lutetium orthoniobate (LuNbO4) [#63]; GGA-PBEsol; lowest optical phonon at the zone centre (negative if imaginary) 82.53 cm⁻¹; mean electronic relative permittivity 3.815; long-wavelength refractive index (mean over directions) 1.953
FeAuNi [#107]; BLYP; formation energy 0.07 eV per atom
SrIrCoB2 [#119]; MACE-MPA-0 (machine-learned potential); formation energy -0.43 eV per atom
SrBe2As2 [I4/mmm]; HSE; calculated band gap 1.26 eV
YCd2PO6 [#148]; AM05 (remark: doubtful: it includes the strain energy of another functional's geometry); formation energy -1.95 eV per atom
ordered Cs0.5Rb1.5Se [#115]; HSE; calculated smallest direct gap 2.646 eV
Mo3SSe4Te [Cm], -3.6% biaxial strain in the (100) plane; HSE06+D3(BJ); calculated smallest direct gap 1.830 eV
MgCdF4 [I41md]; GGA-PBEsol; shear modulus (Hill average) 24.34 GPa; Young's modulus (Hill average) 66.87 GPa; highest zone-centre vibration of the computed cell 501.3 cm⁻¹; energy of mixing from MgF2 and CdF2 in the P42/mnm structure 24.28 meV/atom; Poisson's ratio (Hill average) 0.374; longitudinal speed of sound in a polycrystal 5.172 km/s
Ti2WIn [#123]; HSE03+SOC; volume 17.3 Å³ per atom
LaZr2Ir2 [#139]; TM; volume 22.5 Å³ per atom
ScRhAu2 [#123]; PET-OMat-S (machine-learned potential); volume 16.9 Å³ per atom
ordered Ga0.75Al0.25As [#25]; r²SCAN; formation energy -0.50 eV per atom
ordered CsYS1.5Te0.5 [#156]; MACE-MPA-0 (machine-learned potential); bulk modulus 36 GPa
Te5Se3O16 [#6]; SCAN+rVV10 (remark: doubtful); hole mass (harmonic mean over directions) 1.179 m_e
Al4N3P [#6], -1.5% (001) biaxial strain; HSE; lowest optical phonon at the zone centre (negative if imaginary) 160.7 cm⁻¹
iodine(V) fluoride (IF5) [#36]; r2SCAN+D3(BJ); calculated band gap 5.41 eV